Simulation summary

Ti2Os3P2 (space group R3m) | DFT (PBEsol) (remark: doubtful: the gap is so narrow that the bands may be crossed or inverted) | calculated smallest direct gap 0.093 eV
monoclinic Y2C3N6 (space group No. 12), (001) biaxial strain, ε_∥ = +2.4%, ε_⊥ = 0 | LC-ωPBE | calculated smallest direct gap 8.998 eV | energy relative to the unstrained cell 8.945 meV/atom | mean in-plane stress, positive in tension 4.481 GPa